First-principles data

| Compound | Symmetry | Functional | Energy of formation [eV/atom] |
|---|---|---|---|
| AgBS2 | Pmc21 | rev-vdW-DF2 | -0.25 |
| InNbCS | R3m | r2SCAN | -0.29 |